Task: estimate the DFT-HSE06 result for Zn substituting for Mg in Mg2Rh5B2Ge (P4/mbm) (25% Zn).
Answer: density of states within about 0.4 eV of the Fermi level 0.146 states/eV per atom

Q: What does DFT-HSE06 give for Mo₈Cr (I4/mmm)?
A: The density of states within about 0.4 eV of the Fermi level is 0.468 states/eV per atom.

Q: What does DFT-PBEsol give for a neutral lanthanum-site vacancy in La₂IrPt₃Ga₄ (P4̄m2) (30-atom host supercell)?
A: The density of states within about 0.4 eV of the Fermi level is 0.544 states/eV per atom.

Q: What does DFT-PBEsol give for Zr₄RhGe (I422)?
A: The density of states within about 0.4 eV of the Fermi level is 0.979 states/eV per atom.

Task: estimate the DFT-r2SCAN result for TiCu₃ (Fm3̄m).
Answer: density of states within about 0.4 eV of the Fermi level 0.665 states/eV per atom

Q: What does AM05 give for Sr2NiCuSb2 (P-6m2) (remark: doubtful)?
A: The density of states within about 0.4 eV of the Fermi level is 0.448 states/eV per atom.

Task: estimate the DFT-r2SCAN result for yttrium incorporated on the zirconium sublattice in ZrNi₂Si₂ (I4/mmm) (1 out of 5).
Answer: density of states within about 0.4 eV of the Fermi level 0.575 states/eV per atom

Task: estimate the SOGGA result for NiAu₄Sn₁₀ (R3̄m).
Answer: density of states within about 0.4 eV of the Fermi level 0.469 states/eV per atom

Q: What does HSEsol give for a neutral N interstitial in Rh4ZnGe2 (P4/mmm) (28-atom cell)?
A: The density of states within about 0.4 eV of the Fermi level is 0.214 states/eV per atom.

Task: estimate the DFT-HSE06 result for antimony incorporated on the tin sublattice (site 3 of 3) in Cu₄Sn₃Bi (Pmm2) (Sb doping level: 16.7%).
Answer: density of states within about 0.4 eV of the Fermi level 0.305 states/eV per atom

Q: What does DFT-HSE06 give for Ru₂Al₁₁Pb (P1) (pair in the middle configuration) (remark: doubtful: the average over energy may be far from the value at the Fermi level itself, and can even change the other way)?
A: The density of states within about 0.4 eV of the Fermi level is 0.230 states/eV per atom.

Q: What does DFT-r2SCAN give for a neutral aluminum-site vacancy (site 3 of 3) in La₂Ag₃GaAl₄ (P4̄m2) (30-atom host supercell)?
A: The density of states within about 0.4 eV of the Fermi level is 0.509 states/eV per atom.

Q: What does r²SCAN+rVV10 give for a neutral palladium-site vacancy (site 1 of 2) in TiFePd₄ (Cmmm) (36-atom host supercell) (remark: doubtful)?
A: The density of states within about 0.4 eV of the Fermi level is 0.640 states/eV per atom, the spin polarisation near the Fermi level is -43.00 %, the net spin moment of the cell is 17.56 μB and the largest spin moment on one atom is 3.169 μB.

Q: What does DFT-r2SCAN give for neutral silver on the aluminum site in ScAgCuAl (F4̄3m) (32-atom host supercell)?
A: The density of states within about 0.4 eV of the Fermi level is 0.414 states/eV per atom.

Q: What does DFT (LDA) give for a neutral carbon-site vacancy (site 2 of 3) in ZrTi₅C₆ (P3̄m1) (48-atom host supercell)?
A: The density of states within about 0.4 eV of the Fermi level is 0.210 states/eV per atom.

Task: estimate the DFT-PBEsol result for aluminum incorporated on the gallium sublattice in La₃Ga (P6₃/mmc) (1 out of 6).
Answer: density of states within about 0.4 eV of the Fermi level 1.082 states/eV per atom

Task: estimate the DFT-PBEsol result for FeCoB₂ (Pmc2₁).
Answer: density of states within about 0.4 eV of the Fermi level 0.689 states/eV per atom, spin polarisation near the Fermi level -45.90 %, largest spin moment on one atom 1.007 μB and energy of mixing from FeB and CoB in the Pnma structure 16.35 meV/atom

Q: What does DFT-HSE06 give for boron incorporated on the germanium sublattice (site 2 of 4) in SnGe₅ (C222₁) (1 out of 20)?
A: The density of states within about 0.4 eV of the Fermi level is 0.148 states/eV per atom.

Q: What does DFT (LDA) give for a neutral calcium-site vacancy (next to 2 Au, 6 Ca and 6 Pt) in Ca₆Pt₅Au (Immm) (24-atom host supercell)?
A: The density of states within about 0.4 eV of the Fermi level is 0.321 states/eV per atom.

Q: What does DFT-HSE06 give for Cu₁₄ZnSn (Amm2)?
A: The density of states within about 0.4 eV of the Fermi level is 0.230 states/eV per atom.

Task: estimate the HISS result for hafnium diboride (P3̄m1).
Answer: density of states within about 0.4 eV of the Fermi level 0.074 states/eV per atom

Q: What does HSEsol give for silver incorporated on the iridium sublattice (12-fold site) in Y₂HfIr₃ (P4/mmm) (1 out of 27) (remark: doubtful)?
A: The density of states within about 0.4 eV of the Fermi level is 0.286 states/eV per atom.

Task: estimate the r²SCAN+SOC result for neutral indium on the phosphorus site (site 2 of 2) in ordered InP₀.₅Sb₀.₅ (P3̄m1) (36-atom host supercell).
Answer: density of states within about 0.4 eV of the Fermi level 0.416 states/eV per atom

Q: What does DFT-PBEsol give for VRuCoPt (Pmmm)?
A: The density of states within about 0.4 eV of the Fermi level is 0.833 states/eV per atom.

Task: estimate the DFT (LDA) result for W4Mn3Cr5Ge2Si2 (Fmm2).
Answer: density of states within about 0.4 eV of the Fermi level 1.039 states/eV per atom, spin polarisation near the Fermi level -10.33 % and largest spin moment on one atom 0.905 μB

Task: estimate the DFT-HSE06 result for SrLaIr₄Ge₄ (P4/mmm).
Answer: density of states within about 0.4 eV of the Fermi level 0.297 states/eV per atom

Task: estimate the DFT-r2SCAN result for Ni11AsSi4 (Ama2) (far pair).
Answer: density of states within about 0.4 eV of the Fermi level 0.657 states/eV per atom and interaction energy of the pair (negative for attraction) 0.312 eV

Task: estimate the optB88-vdW result for neutral interstitial oxygen in W₂TiVO₈ (Imm2) (36-atom host supercell).
Answer: density of states within about 0.4 eV of the Fermi level 0.440 states/eV per atom, spin polarisation near the Fermi level 14.26 %, net spin moment of the cell 5.099 μB and largest spin moment on one atom 1.619 μB

Task: estimate the optB88-vdW result for indium incorporated on the silicon sublattice in epsilon-FeSi-type nickel monosilicide (1 out of 16) (remark: doubtful: the average over energy may be far from the value at the Fermi level itself, and can even change the other way).
Answer: density of states within about 0.4 eV of the Fermi level 0.351 states/eV per atom

Task: estimate the DFT-HSE06 result for A15 Nb3Sn (Pm-3n).
Answer: density of states within about 0.4 eV of the Fermi level 0.938 states/eV per atom

Task: estimate the DFT-r2SCAN result for a neutral indium-site vacancy in In₂BiTe (R3̄m) (28-atom host supercell) (remark: doubtful).
Answer: density of states within about 0.4 eV of the Fermi level 0.451 states/eV per atom

Task: estimate the DFT-HSE06 result for Zr₃Ir₂RhAl₃ (P31m).
Answer: density of states within about 0.4 eV of the Fermi level 0.449 states/eV per atom